Crystal & Symmetry & System & Method & Remark & Result \\
\hline
Ge2Bi2Te5 & R3m & +0.75% biaxial strain in the (0001) plane & DFT (LDA) & - & E$_{strain}$ 0.871 meV atom⁻¹; average in-plane normal stress (+ tensile, − compressive) 0.610 GPa \\
Sc$_{3}$V$_{3}$Tl$_{2}$C$_{2}$ & P$\bar{4}$m2, no. 115 & biaxial ε$_{∥}$ = -0.5%, (110) plane & PET-OMat-S (machine-learned potential) & - & E$_{strain}$ 0.584 meV atom⁻¹; average in-plane normal stress (+ tensile, − compressive) -1.173 GPa \\
Hf$_{2}$GeSiO$_{8}$ & I$\bar{4}$, no. 82 & biaxial ε$_{∥}$ = +1.5%, (110) plane & DFT-PBE & doubtful & E$_{strain}$ 4.898 meV atom⁻¹ \\
NaLiCo$_{2}$O$_{4}$ & Pmm2, no. 25 & uniaxial strain ε = -2.4% along [001] & PET-OMAD-S (machine-learned potential) & - & E$_{strain}$ 0.920 meV atom⁻¹; uniaxial stress (tension positive) -1.109 GPa \\
2H-WSe2 & P63/mmc & -3.6% uniaxial strain along [0001], other dimensions held & PBE+D3(BJ) & - & E$_{strain}$ 7.102 meV atom⁻¹; uniaxial stress (tension positive) -3.441 GPa \\
Ge7Si & Cmm2 & +1% biaxial strain in the (001) plane & DFT-PBE & - & E$_{strain}$ 2.089 meV atom⁻¹; average in-plane normal stress (+ tensile, − compressive) 1.361 GPa \\
Ge$_{3}$Si & P3m1, no. 156 & -1.5% [0001] uniaxial strain, lateral dimensions fixed & DFT (LDA) & - & E$_{strain}$ 2.927 meV atom⁻¹; uniaxial stress (tension positive) -2.991 GPa \\
SiO$_{2}$ & Cc, no. 9 & +3.6% shear, axes [100] and [010] & PET-OMat-S (machine-learned potential) & - & E$_{strain}$ 1.694 meV atom⁻¹; τ 0.963 GPa \\